Computed values

crystal  symmetry  theory  remark  result  experimental value
Mo6RuNi  Pm-3  PET-OMat-S (machine-learned potential)  -  shear modulus (Hill average) 92.86 GPa; Young's modulus (Hill average) 248.1 GPa; elastic constant C11 399.7 GPa; elastic constant C12 177.7 GPa; elastic constant C44 82.41 GPa  -
ordered Hg0.5Zn0.5Se  P3m1, #156  DFT (PBEsol)  doubtful  shear modulus (Hill average) 18.07 GPa; Young's modulus (Hill average) 48.97 GPa; elastic constant C11 76.29 GPa; elastic constant C12 45.48 GPa; elastic constant C13 39.71 GPa; elastic constant C33 106.1 GPa  -
HfVTiO6  P3m1, #156  MACE-MPA-0 (machine-learned potential)  -  shear modulus (Hill average) 76.32 GPa; Young's modulus (Hill average) 207.4 GPa; elastic constant C11 353.5 GPa; elastic constant C12 173.5 GPa; elastic constant C13 206.4 GPa; elastic constant C33 320.4 GPa  -
cubic CaTiO3  Pm-3m  MACE-MPA-0 (machine-learned potential)  -  shear modulus (Hill average) 101.2 GPa; Young's modulus (Hill average) 255.7 GPa; elastic constant C11 332.5 GPa; elastic constant C12 104.1 GPa; elastic constant C44 93.30 GPa; Poisson's ratio (Hill average) 0.264  CaTiO3 (perovskite, Pnma): shear modulus 104 GPa, Poisson's ratio 0.25